Simulation summary

[DFT-r2SCAN] monoclinic Zr2GeSiO8 [C2] (remark: doubtful): harmonic average of the effective mass of holes over crystal directions = 2.921 mₑ
[rMS-RPBEl] trigonal CuYMgP2 [P3m1]: harmonic average of the effective mass of holes over crystal directions = 0.286 mₑ
[DFT (LDA)] NaLiZnTe2 [P3m1]: harmonic average of the effective mass of holes over crystal directions = 0.326 mₑ
[DFT-PBEsol] rhombohedral SrBa3LiB3N6 [R-3m]: harmonic average of the effective mass of holes over crystal directions = 0.765 mₑ
[sX-LDA] orthorhombic HgBeS2 [Pmn21]: harmonic average of the effective mass of holes over crystal directions = 0.885 mₑ
[rSCAN] cubic Tl2PdCl6 [Fm-3m] (remark: doubtful): harmonic average of the effective mass of holes over crystal directions = 2.325 mₑ
[mBEEF] cubic Sr8N4O [F-43m]: harmonic average of the effective mass of holes over crystal directions = 0.836 mₑ
[DFT-PBEsol] BeCd2ZnTe4 [Cm]: harmonic average of the effective mass of holes over crystal directions = 0.242 mₑ
[BLYP] monoclinic Sc2KCsTe4 [C2/m]: harmonic average of the effective mass of holes over crystal directions = 0.359 mₑ
[PBEsol+D3] orthorhombic Ga2TeSe [Pnma]: harmonic average of the effective mass of holes over crystal directions = 0.160 mₑ
[DFT-r2SCAN] orthorhombic Pb3SnSe2Te2 [Fmm2] (remark: doubtful: the gap is so narrow that the bands may be inverted): harmonic average of the effective mass of holes over crystal directions = 0.143 mₑ
[MS0] rhombohedral TlLi2AsI6 [R-3]: harmonic average of the effective mass of holes over crystal directions = 0.574 mₑ
[DFT-r2SCAN] monoclinic In4Al2N5As [Cm] (remark: doubtful): harmonic average of the effective mass of holes over crystal directions = 0.605 mₑ
[DFT (LDA)] orthorhombic TaO2I [Cmcm], sheet, number of layers: 2: harmonic average of the effective mass of holes over crystal directions = 0.590 mₑ
[DFT-r2SCAN] monoclinic AlCuSeS [Cc]: harmonic average of the effective mass of holes over crystal directions = 0.607 mₑ, modulus of rigidity (Hill average) = 34.67 GPa, polycrystalline Young's modulus (Hill) = 90.78 GPa, Poisson's ratio (Voigt–Reuss–Hill average) = 0.309, aggregate compressional wave velocity VP = 5.461 km/s, transverse acoustic velocity vT in polycrystalline form = 2.870 km/s
[DFT-PBEsol] triclinic Al4Ca3SrO10 [P1] (remark: doubtful): harmonic average of the effective mass of holes over crystal directions = 1.311 mₑ
[TASK] monoclinic LuYSb2O8 [C2]: harmonic average of the effective mass of holes over crystal directions = 3.421 mₑ
[DFT-r2SCAN] monoclinic RuLi2Na3O4 [C2]: harmonic average of the effective mass of holes over crystal directions = 2.614 mₑ, maximum atom-resolved spin moment = 2.236 μB
[DFT-PBEsol] monoclinic Ag2RbCsS6 [C2]: harmonic average of the effective mass of holes over crystal directions = 1.508 mₑ, energy of mixing ΔE_mix (reference states: CsAgS3 and RbAgS3, both in space group C2/c) = 2.010 meV per atom
[DFT-r2SCAN] monoclinic Pd4SrBa3Te4 [C2] (remark: doubtful): harmonic average of the effective mass of holes over crystal directions = 0.255 mₑ
[vdW-DF-cx] Zn3SSe2 [Cc]: harmonic average of the effective mass of holes over crystal directions = 0.282 mₑ
[DFT-PBEsol] monoclinic Hg2Cs2Br2I3Cl [Pm] (remark: doubtful): harmonic average of the effective mass of holes over crystal directions = 1.978 mₑ
[rVV10] Sn2O3 [C2/m], sheet, 2 layers (remark: doubtful): harmonic average of the effective mass of holes over crystal directions = 1.718 mₑ
[N12] monoclinic Ga6Te4SeS [Cm], sheet, 1L: harmonic average of the effective mass of holes over crystal directions = 0.537 mₑ